{"compound": "WMoAs2Br2", "space_group": "P3m1", "system": "+2% biaxial strain in the (0001) plane", "method": "evGW0@PBEsol", "calculated minimum direct energy gap [eV]": 1.239}
{"compound": "ZnAl2O4", "space_group": "Cmcm", "method": "evGW0@r2SCAN", "calculated minimum direct energy gap [eV]": 6.718}
{"compound": "SO₃", "space_group": "P2₁/c", "system": "+2% axial strain in the [001] direction", "method": "HSE06+D3(BJ)", "calculated minimum direct energy gap [eV]": 7.628}
{"compound": "ordered Ga₀.₄Sc₀.₆N", "space_group": "C2/m", "system": "(010)-plane biaxial strain: +3%", "method": "HSE06", "calculated minimum direct energy gap [eV]": 2.818}